First-principles data

| crystal | system | method | remark | result |
|---|---|---|---|---|
| bare TiN(100) slab | reaction [CH3O]* + Hf(NMe2)4 → NMe2* + [CH3O]Hf(NMe2)3 (Hf(NMe2)4 = tetrakis(dimethylamido)hafnium) at a full inhibitor layer of trimethoxy(propyl)silane (bound by Si(nPr)(OMe)3 → SiC5H13O2* + CH3O*; 1.7 per nm²), 1.78 nm² slab cell, gas phase at 10 Pa | transition-state theory on optB88-vdW//r2SCAN+rVV10 | not checked against measurements; an unconfirmed saddle; with estimated vibrations | log10 of the reactive sticking probability at 250 °C -13.9 |
| clean molybdenum (110) surface | reaction MoCl5 → MoCl4* + Cl* at a full inhibitor layer of 1-hexene (bound by BuCHCH2 → C6H11* + ½ H2; 0.7 per nm²), 1.54 nm² slab cell, gas phase at 10 Pa | transition-state theory on rev-vdW-DF2//r2SCAN+rVV10 | not checked against measurements; an upper limit; with estimated vibrations | log10 of the reactive sticking probability at 400 °C 0.0 |